Relaxed structures from a DFT study of Mg on In's site at the In core of the 30° Shockley partial in InP (F-43m)

They can include metastable forms and reference structures, such as a clean host or a free molecule. Learned potentials proposed many of the starting structures, and made any amorphous part.

The defect in the dipole's cell (In287MgP288, charge -1), relaxed in r2SCAN:
576
Lattice="22.3452 -20.4671 0.9988 21.172 20.4671 -0.9253 0 0 16.707" pbc="T T T"
P 13.006 9.79 -0.404
In 27.553 7.214 -0.257
P 27.512 9.775 -0.257
In 15.435 10.633 -0.274
In 29.907 10.639 -0.342
P 17.896 6.388 -0.226
P 25.144 6.369 -0.196
In 20.317 7.225 -0.191
P 20.285 9.782 -0.206
In 22.7 10.626 -0.203
P 15.466 13.193 -0.247
P 22.699 13.184 -0.162
In 17.889 14.044 -0.171
In 25.105 14.035 -0.198
In 25.231 3.808 -0.135
P 17.964 16.601 -0.077
P 25.13 16.591 -0.114
In 20.386 17.47 -0.056
In 15.861 0.442 0.035
In 22.947 0.41 0.026
P 13.523 -0.48 0.14
In 28.001 -2.929 0.24
In 13.549 -3.036 0.294
P 30.53 -7.225 0.393
P 32.966 -3.736 0.371
In 11.176 -6.57 0.485
In 32.947 -6.306 0.484
P 11.227 -4.052 0.495
P 8.736 -7.283 0.62
In 6.346 -3.006 0.739
In 35.4 -2.928 0.85
P 6.395 -0.441 0.874
In 4.061 0.47 0.994
P 42.963 -0.439 1.1
In 40.564 0.423 1.166
P 4.408 3.005 1.246
P 35.602 -0.395 1.278
In 6.859 3.836 1.306
P 6.922 6.392 1.421
In 35.904 3.873 1.514
P 9.977 -0.638 1.633
P 35.964 6.43 1.556
In 9.36 7.211 1.617
P 11.893 2.922 1.719
P 33.505 3.108 1.674
In 31.142 7.279 1.696
P 31.129 9.83 1.73
In 11.795 10.678 1.665
In 14.304 3.827 1.845
In 28.844 3.816 1.848
P 14.245 6.383 1.764
P 28.758 6.386 1.829
P 16.654 9.786 1.825
In 26.312 10.624 1.838
P 21.526 6.375 1.904
In 16.671 7.229 1.852
In 23.941 7.218 1.892
P 23.904 9.778 1.883
In 19.075 10.633 1.881
P 19.092 13.191 1.92
P 26.304 13.183 1.876
In 21.506 14.044 1.936
P 31.226 -0.494 1.953
In 26.587 0.401 2.049
P 19.185 2.975 1.955
P 26.434 2.965 1.958
In 21.602 3.818 1.968
P 21.567 16.603 2.029
In 23.976 17.469 2.001
P 24.173 -0.439 2.117
In 12.246 0.411 2.143
In 19.35 0.426 2.135
In 21.932 -16.62 2.25
P 16.946 -0.427 2.186
P 19.528 -17.484 2.297
P 22.005 -14.061 2.335
In 24.419 -13.209 2.341
In 21.996 -6.391 2.339
P 21.93 -3.837 2.264
In 17.104 -2.981 2.3
In 24.347 -2.988 2.267
In 33.455 0.63 2.321
In 17.192 -13.199 2.397
P 24.444 -10.652 2.372
P 17.2 -10.642 2.426
In 19.607 -9.795 2.376
In 26.865 -9.803 2.417
P 19.583 -7.239 2.358
P 26.856 -7.249 2.385
In 14.752 -6.406 2.448
P 14.709 -3.848 2.409
P 29.237 -3.838 2.354
In 31.662 -2.934 2.416
In 29.277 -6.384 2.46
In 9.963 -3.103 2.478
P 31.728 -10.683 2.562
In 12.373 -9.824 2.566
P 12.357 -7.27 2.61
P 34.162 -7.217 2.601
In 7.532 -6.437 2.717
In 36.595 -6.395 2.829
P 7.56 -3.884 2.777
In 7.826 0.431 2.804
P 36.657 -3.838 2.918
In 39.1 -3.006 3.017
P 2.976 -0.438 3.102
P 39.363 -0.457 3.234
In 0.586 0.436 3.161
In 36.964 0.373 3.341
P 8.136 2.931 3.378
P 37.092 2.958 3.566
In 10.593 3.728 3.746
P 10.585 6.311 3.729
In 34.766 7.26 3.661
In 32.368 3.968 3.791
P 32.34 6.504 3.789
In 13.002 7.216 3.835
P 13.006 9.787 3.773
In 29.924 10.654 3.829
P 30.027 2.949 3.947
In 27.557 7.233 3.914
P 27.522 9.793 3.919
In 15.431 10.639 3.903
P 15.455 13.201 3.929
P 15.527 2.97 3.971
In 17.956 3.817 4.028
In 25.227 3.816 4.03
P 17.888 6.374 3.952
P 25.151 6.377 3.979
In 20.31 7.221 3.987
P 20.287 9.78 3.97
In 22.702 10.631 3.974
P 22.715 13.192 4.013
In 17.879 14.043 4.01
In 25.124 14.051 3.978
In 30.14 0.353 4.083
P 22.817 2.971 4.066
P 17.944 16.601 4.111
P 25.191 16.614 4.061
In 20.363 17.465 4.125
P 27.73 -0.451 4.199
P 20.581 -0.437 4.21
In 15.662 0.425 4.237
In 22.978 0.418 4.192
P 23.131 -17.473 4.336
In 25.55 -16.61 4.341
In 20.723 -2.989 4.346
In 18.309 -16.632 4.393
P 25.629 -14.054 4.434
In 20.792 -13.21 4.429
P 23.208 -7.243 4.436
In 18.378 -6.396 4.449
P 18.319 -3.841 4.381
P 25.566 -3.845 4.378
In 27.991 -2.989 4.413
P 13.221 -0.435 4.369
P 18.386 -14.067 4.472
In 28.053 -13.206 4.501
P 20.812 -10.65 4.463
P 28.092 -10.646 4.518
In 15.998 -9.803 4.526
In 23.226 -9.799 4.457
P 15.975 -7.249 4.519
In 25.629 -6.397 4.461
In 13.476 -2.987 4.476
P 13.6 -10.66 4.621
In 30.52 -9.791 4.63
P 30.533 -7.222 4.569
P 32.998 -3.741 4.557
In 11.114 -6.362 4.671
In 32.956 -6.315 4.665
P 11.058 -3.768 4.689
P 8.732 -7.257 4.796
In 6.434 -2.999 4.907
In 35.456 -2.972 5.024
P 6.74 -0.438 4.997
In 4.294 0.429 5.136
In 33.592 0.655 5.118
P 42.882 -0.442 5.289
In 40.489 0.428 5.366
P 4.446 2.984 5.412
P 35.841 -0.473 5.478
In 6.884 3.819 5.463
P 6.934 6.381 5.584
In 35.946 3.892 5.673
P 35.975 6.443 5.739
In 9.365 7.21 5.787
In 11.796 10.675 5.843
P 11.841 2.887 5.926
P 33.56 3.107 5.857
P 14.23 6.36 5.946
In 31.137 7.29 5.894
P 31.126 9.837 5.91
In 14.275 3.796 6.033
In 28.821 3.817 6.014
P 28.755 6.383 5.996
In 16.659 7.217 6.027
P 16.649 9.777 5.998
In 26.31 10.619 6.015
P 19.191 2.975 6.129
P 26.418 2.967 6.13
In 21.607 3.819 6.145
P 21.527 6.375 6.08
In 23.941 7.217 6.066
P 23.902 9.775 6.059
In 19.072 10.627 6.055
P 19.094 13.186 6.091
P 26.297 13.175 6.059
In 21.508 14.044 6.106
P 31.475 -0.379 6.188
P 21.574 16.603 6.192
In 23.983 17.479 6.157
P 16.968 -0.437 6.283
P 24.15 -0.444 6.306
In 19.365 0.424 6.271
In 26.547 0.411 6.272
In 21.918 -16.615 6.428
P 19.511 -17.48 6.472
P 21.999 -14.057 6.512
In 24.413 -13.197 6.519
P 24.447 -10.64 6.548
P 19.582 -7.236 6.543
In 21.995 -6.392 6.521
P 14.71 -3.858 6.535
P 21.927 -3.838 6.45
P 29.262 -3.812 6.531
In 17.103 -2.989 6.456
In 24.343 -2.993 6.452
In 17.203 -13.191 6.574
P 17.202 -10.636 6.611
In 19.61 -9.793 6.557
In 26.87 -9.792 6.597
P 26.868 -7.234 6.562
In 14.757 -6.414 6.605
In 29.294 -6.37 6.637
In 31.687 -2.899 6.574
In 12.103 0.403 6.565
P 31.729 -10.685 6.737
In 12.373 -9.83 6.701
P 12.359 -7.278 6.698
P 34.163 -7.222 6.783
In 7.526 -6.453 6.905
In 9.927 -3.103 6.918
In 36.595 -6.401 7.019
P 7.527 -3.904 6.998
P 36.65 -3.846 7.13
In 39.085 -2.993 7.207
P 3.007 -0.426 7.189
In 7.682 0.448 7.231
In 0.609 0.437 7.276
P 39.316 -0.441 7.458
In 36.92 0.45 7.597
P 8.091 2.967 7.58
P 9.932 -0.628 7.743
P 37.098 3.007 7.757
In 34.757 7.277 7.839
In 10.561 3.747 7.943
In 32.362 3.901 7.948
P 10.575 6.324 7.908
P 32.348 6.459 7.958
In 12.998 7.218 8.012
P 13.007 9.788 7.95
In 29.907 10.637 8.011
P 15.555 2.976 8.143
P 29.995 3.001 8.125
P 17.895 6.388 8.127
In 27.552 7.21 8.094
P 20.284 9.782 8.147
P 27.512 9.771 8.095
In 15.436 10.632 8.08
P 15.468 13.191 8.107
In 30.187 0.451 8.216
P 22.813 2.967 8.246
In 17.971 3.836 8.199
In 25.225 3.812 8.219
P 25.142 6.37 8.157
In 20.315 7.226 8.162
In 22.698 10.627 8.151
P 22.698 13.185 8.191
In 17.891 14.043 8.183
In 25.104 14.036 8.155
P 25.13 16.592 8.24
P 17.967 16.6 8.277
In 20.388 17.47 8.298
P 20.537 -0.432 8.396
P 27.787 -0.431 8.351
In 15.86 0.442 8.389
In 22.946 0.412 8.382
P 23.138 -17.474 8.5
In 25.559 -16.612 8.499
In 20.705 -2.984 8.525
P 13.522 -0.48 8.494
In 18.325 -16.62 8.58
P 25.632 -14.056 8.599
In 20.797 -13.205 8.61
P 20.819 -10.646 8.64
In 23.232 -9.795 8.636
P 23.218 -7.238 8.613
In 18.364 -6.39 8.629
In 25.638 -6.389 8.639
P 18.296 -3.832 8.56
P 25.581 -3.834 8.555
In 13.549 -3.036 8.648
In 28.005 -2.974 8.592
P 18.392 -14.059 8.652
In 28.06 -13.218 8.668
P 28.093 -10.654 8.692
In 15.983 -9.797 8.704
P 15.955 -7.238 8.701
P 30.53 -7.225 8.748
P 32.977 -3.74 8.729
P 13.573 -10.63 8.799
In 30.519 -9.796 8.806
In 11.176 -6.571 8.838
In 32.95 -6.316 8.842
P 11.226 -4.053 8.849
P 8.736 -7.285 8.974
In 6.346 -3.006 9.093
In 35.416 -2.925 9.204
P 6.394 -0.441 9.227
In 4.06 0.471 9.348
P 42.967 -0.439 9.453
In 40.571 0.424 9.518
P 35.624 -0.394 9.624
P 4.407 3.005 9.6
In 6.859 3.836 9.659
P 6.922 6.392 9.775
In 35.92 3.882 9.869
P 35.968 6.437 9.911
P 9.976 -0.638 9.986
P 33.517 3.131 10.037
In 9.36 7.211 9.972
In 11.796 10.675 10.02
P 11.893 2.922 10.072
P 14.245 6.383 10.119
In 31.144 7.28 10.057
P 31.129 9.831 10.084
In 14.304 3.827 10.199
In 28.833 3.817 10.247
P 28.76 6.383 10.178
In 16.671 7.229 10.206
In 23.939 7.219 10.247
P 16.654 9.786 10.179
P 23.903 9.778 10.236
In 19.075 10.633 10.235
In 26.311 10.625 10.189
P 26.304 13.184 10.228
P 31.264 -0.444 10.342
P 19.184 2.975 10.308
P 26.428 2.968 10.313
In 21.601 3.819 10.324
P 21.524 6.376 10.257
P 19.092 13.191 10.275
In 21.506 14.045 10.29
In 26.591 0.412 10.442
P 21.567 16.603 10.384
In 23.976 17.469 10.355
P 16.946 -0.427 10.539
P 24.182 -0.439 10.468
In 12.245 0.411 10.497
In 19.349 0.426 10.489
P 19.53 -17.482 10.65
In 21.934 -16.618 10.603
P 21.932 -3.835 10.618
In 24.349 -2.989 10.628
P 22.006 -14.06 10.689
In 24.421 -13.208 10.695
P 24.446 -10.649 10.726
In 19.609 -9.793 10.73
P 19.585 -7.237 10.712
P 26.859 -7.244 10.74
In 21.998 -6.39 10.694
P 29.236 -3.832 10.716
In 17.103 -2.981 10.653
In 33.515 0.665 10.688
In 17.196 -13.195 10.751
P 17.202 -10.639 10.78
In 26.867 -9.801 10.771
In 14.752 -6.406 10.802
In 29.282 -6.385 10.818
P 14.708 -3.848 10.763
In 9.963 -3.104 10.831
In 31.659 -2.937 10.756
P 31.728 -10.683 10.917
In 12.373 -9.824 10.92
P 12.356 -7.271 10.963
P 34.164 -7.22 10.957
In 7.532 -6.437 11.07
P 7.559 -3.884 11.13
In 36.597 -6.397 11.182
In 7.826 0.431 11.157
P 36.66 -3.84 11.274
In 39.103 -3.007 11.371
P 2.976 -0.438 11.456
In 0.586 0.436 11.516
P 39.375 -0.458 11.586
In 36.98 0.374 11.695
P 8.136 2.931 11.731
P 37.097 2.959 11.922
In 34.768 7.262 12.018
In 10.593 3.728 12.099
P 10.585 6.311 12.082
P 32.341 6.508 12.148
P 13.006 9.787 12.128
In 32.372 3.972 12.163
In 13.002 7.215 12.189
In 29.924 10.655 12.184
P 15.527 2.97 12.324
P 30.029 2.962 12.322
P 17.889 6.374 12.306
P 25.15 6.376 12.331
In 20.311 7.221 12.342
In 27.555 7.237 12.266
P 20.287 9.78 12.324
P 27.521 9.796 12.268
In 15.431 10.639 12.257
In 22.702 10.631 12.328
P 15.455 13.201 12.284
In 25.124 14.05 12.331
P 22.817 2.97 12.418
In 17.957 3.817 12.382
In 25.226 3.815 12.4
P 22.715 13.192 12.367
In 17.879 14.043 12.365
P 25.191 16.614 12.414
In 22.984 0.417 12.549
In 30.15 0.372 12.505
P 17.943 16.6 12.467
In 20.362 17.465 12.48
P 20.584 -0.436 12.562
P 27.741 -0.443 12.569
In 15.662 0.425 12.59
P 23.13 -17.473 12.69
In 18.312 -16.631 12.747
In 25.549 -16.61 12.695
P 18.319 -3.84 12.734
P 25.569 -3.841 12.736
In 20.724 -2.988 12.702
P 13.221 -0.435 12.723
P 18.388 -14.066 12.826
P 25.629 -14.053 12.788
In 20.794 -13.209 12.783
P 20.813 -10.648 12.816
In 23.228 -9.797 12.811
P 23.21 -7.241 12.79
In 18.378 -6.395 12.803
In 25.632 -6.394 12.819
In 13.476 -2.987 12.83
In 27.993 -2.982 12.785
In 28.053 -13.205 12.855
P 28.092 -10.644 12.871
In 15.999 -9.802 12.88
P 15.975 -7.248 12.873
P 30.533 -7.219 12.926
P 32.989 -3.734 12.903
P 13.601 -10.658 12.975
In 30.519 -9.788 12.985
In 11.114 -6.362 13.025
In 32.954 -6.308 13.016
P 11.058 -3.768 13.042
P 8.732 -7.256 13.149
In 6.434 -2.999 13.261
In 35.451 -2.971 13.374
P 6.74 -0.438 13.351
In 4.294 0.429 13.49
In 33.591 0.629 13.48
P 42.882 -0.442 13.645
In 40.488 0.427 13.724
P 35.851 -0.476 13.826
P 4.446 2.984 13.766
In 6.883 3.82 13.817
P 6.933 6.381 13.938
In 35.938 3.888 14.028
P 35.977 6.441 14.093
In 9.364 7.21 14.14
P 33.561 3.093 14.216
In 11.795 10.679 14.195
P 11.841 2.888 14.279
P 14.231 6.36 14.3
P 28.75 6.4 14.345
In 31.136 7.293 14.255
P 31.127 9.841 14.264
In 14.275 3.796 14.387
In 28.826 3.836 14.405
P 21.528 6.374 14.433
In 16.659 7.217 14.381
In 23.943 7.216 14.421
P 16.649 9.778 14.352
P 23.902 9.775 14.412
In 19.072 10.627 14.41
In 26.311 10.619 14.368
P 19.094 13.186 14.446
P 26.298 13.175 14.412
P 19.192 2.975 14.482
P 26.423 2.963 14.484
In 21.608 3.817 14.5
In 21.508 14.044 14.46
P 21.574 16.603 14.547
In 23.983 17.478 14.511
P 16.969 -0.436 14.635
P 31.5 -0.339 14.571
In 19.366 0.424 14.623
P 24.155 -0.441 14.658
In 26.563 0.401 14.673
P 19.511 -17.48 14.828
In 21.918 -16.616 14.783
P 21.928 -3.837 14.804
In 17.103 -2.989 14.809
In 24.345 -2.989 14.813
P 22 -14.057 14.866
In 17.203 -13.192 14.927
In 24.413 -13.197 14.873
P 24.448 -10.64 14.902
In 19.61 -9.792 14.91
P 19.582 -7.236 14.897
P 26.871 -7.231 14.917
In 21.995 -6.391 14.876
P 14.71 -3.857 14.889
P 29.267 -3.8 14.894
In 31.684 -2.848 14.917
In 12.104 0.403 14.918
P 17.203 -10.636 14.965
In 26.87 -9.789 14.951
In 14.758 -6.413 14.959
In 29.295 -6.356 14.994
P 31.729 -10.684 15.09
In 12.373 -9.828 15.056
P 12.36 -7.277 15.052
P 34.16 -7.219 15.134
In 7.526 -6.452 15.259
In 9.927 -3.102 15.271
In 36.592 -6.399 15.373
P 7.528 -3.904 15.352
P 36.644 -3.844 15.483
P 3.006 -0.426 15.543
In 39.079 -2.992 15.561
In 0.608 0.436 15.631
In 7.683 0.448 15.585
P 39.307 -0.44 15.814
P 8.091 2.967 15.934
In 36.906 0.447 15.958
P 9.933 -0.628 16.097
P 37.094 3.004 16.112
In 34.756 7.277 16.192
In 10.562 3.747 16.296
In 32.323 3.891 16.298
P 10.575 6.325 16.261
P 32.354 6.455 16.311
In 12.998 7.22 16.365
P 15.556 2.976 16.497
P 29.988 2.974 16.465
Mg 30.201 0.465 16.57
P 22.815 2.966 16.599
In 17.972 3.835 16.552
P 20.536 -0.432 16.748
P 27.835 -0.404 16.717
P 23.138 -17.474 16.855
In 18.321 -16.623 16.935
In 25.559 -16.613 16.853
P 18.295 -3.832 16.913
P 25.585 -3.837 16.908
In 20.705 -2.984 16.878
P 18.391 -14.061 17.006
P 25.632 -14.056 16.953
In 20.796 -13.207 16.963
In 28.06 -13.218 17.021
P 28.092 -10.655 17.045
P 20.818 -10.648 16.994
In 23.231 -9.796 16.99
P 23.217 -7.241 16.966
In 18.364 -6.39 16.982
In 25.636 -6.387 16.992
In 15.984 -9.796 17.058
P 15.956 -7.238 17.054
P 13.575 -10.629 17.153
In 30.518 -9.793 17.158
